{"formula": "hexagonal thulium(III) sulfide", "sg": "P6_322", "xc": "DFT-r2SCAN", "remark": "4f moments left out", "net moment [μB per atom]": 0.0}
{"formula": "orthorhombic KCuThSe3", "sg": "Cmcm", "xc": "DFT-PBE", "net moment [μB per atom]": 0.0}